Within r2SCAN meta-GGA, the silver zinc fluoride Ag₃Zn₂F₇ in I4/mmm is found to have a nearest-neighbour bond length d(Zn–F) of 1.98 Å and a nearest-neighbour bond length d(Ag–F) of 2.27 Å.

the silver vanadium chloride AgVCl₅ in C2/c was studied in r2SCAN+U+rVV10, where its nearest-neighbour bond length d(V–Cl) equals 2.13 Å and its nearest-neighbour bond length d(Ag–Cl) equals 2.37 Å.